Computed values

the gas-phase reaction SeH(OiPr) → SeH + OiPr was studied in a collision-limit estimate on ωB97M(2)//PBE0-D3(BJ) (remark: not checked against measurements), where its log10 of an upper bound on the high-pressure rate constant in s⁻¹ (200 °C) equals -7.3, its log10 of an upper bound on the high-pressure rate constant in s⁻¹ (300 °C) equals -2.9 and its log10 of an upper bound on the high-pressure rate constant in s⁻¹ (400 °C) equals 0.1.